Computed values

According to GGA-PBEsol, Al3NP2 (P3m1, no. 156) (on the lattice of Ga3NP2) has a ⟨dNN⟩ of 2.139 angstrom and a mean first-shell distance ⟨R⟩ for the Al site of 2.216 angstrom.
At the GGA-PBEsol level, KCuTe (P4/nmm, no. 129) (remark: doubtful) shows a low-frequency dielectric constant of 12.7.
At the DFT-LDA level, ZrTaCN (P4/mmm, no. 123) shows a mean density of states in a window of roughly ±0.2 eV centred on EF of 0.318 states/eV per atom and a mean carrier speed at the Fermi energy of 8.853 10⁵ m/s.
At the MACE-MPA-0 (machine-learned potential) level, Ta2NbN3 (R32, no. 155) (+1.2% biaxial strain in the (0001) plane) shows a mean atomic volume of 11.1 Å3/atom.